formula	case	theory	MoCl$_2$ displacement along the outward normal at t = 16.05 fs [Å]	MoCl$_2$ displacement along the outward normal at t = 33.48 fs [Å]	MoCl$_2$ displacement along the outward normal at t = 55.82 fs [Å]	MoCl$_2$ displacement along the outward normal at t = 77.63 fs [Å]	MoCl$_2$ displacement along the outward normal at t = 108.65 fs [Å]	MoCl$_2$ displacement along the outward normal at t = 148.84 fs [Å]
clean Mo(110) + 4.8 Cl/nm²	recoil ejection of MoCl2 from the surface, outward normal recoil on the MoCl$_2$ moiety as a whole, bridging ligands shared with neighbours included, surface coordination 10 Mo-Mo/4 Cl-Mo, Mo 1.82 Å down from the highest atom, 0.84 nm² surface cell, 0 K, 9.885 eV, one trajectory	r²SCAN molecular dynamics	0.530	1.02	1.56	2.00	2.52	3.04